ZrTi$_{3}$SO$_{7}$ (space group Cm); revPBE (remark: doubtful: it includes the strain energy of another functional's geometry); mixing enthalpy with respect to Cm ZrTi$_{3}$O$_{8}$ and Cm ZrTi$_{3}$S$_{8}$ 92.07 meV/atom
ordered Zr$_{0.25}$Ti$_{0.75}$SO (space group Cm); DFT-r2SCAN (remark: doubtful: it includes the strain energy of another functional's geometry); mixing enthalpy with respect to Cm ZrTi$_{3}$O$_{8}$ and Cm ZrTi$_{3}$S$_{8}$ 76.69 meV/atom